Simulation summary

Task: estimate the DFT-PBE result for monoclinic La4 O4 S1 Se1 (#10) (+1.2% (001) biaxial strain).
Answer: cell volume per atom 21 Å3/atom

Task: estimate the PET-OMAD-S (machine-learned potential) result for trigonal Hf1 N3 Ta1 Ti1 (#164).
Answer: modulus of rigidity (Hill average) 136.0 GPa, Young's modulus (Voigt–Reuss–Hill average) 350.6 GPa, C11 441.1 GPa, C12 158.9 GPa, C13 225.2 GPa and C33 389.9 GPa

Q: What does DFT-r2SCAN give for rhombohedral Br1 Cs2 P1 Rb2 (#166) (lattice fixed to that of Rb2Cs2PCl)?
A: The computed minimum direct energy gap is 0.446 eV.

Q: What does MACE-MPA-0+D3(BJ) (machine-learned potential) give for double perovskite MgLa2TiO6 (uniaxial strain ∥ [100]: +3%)?
A: The E_strain is 7.594 meV atom⁻¹ and the uniaxial stress (tension positive) is 6.762 GPa.

Q: What does r²SCAN+rVV10 give for Sr2RuO4 (Fmmm)?
A: The electronic density of states near the Fermi level (within about 0.4 eV) is 0.466 states/eV per atom.

Q: What does SevenNet-l3i5 (machine-learned potential) give for rhombohedral Ga1 In3 O6 (#148)?
A: The cell volume per atom is 13 Å3/atom.

Task: estimate the GFN1-xTB (tight binding) result for cubic B4 P3 Sb1 (#215).
Answer: cell volume per atom 13 Å3/atom

Task: estimate the PET-MAD-S 1.6 (machine-learned potential) result for tetragonal Ni3 Pt3 Sn2 (#115) (uniaxial strain ∥ [110]: -0.8%).
Answer: cell volume per atom 15 Å3/atom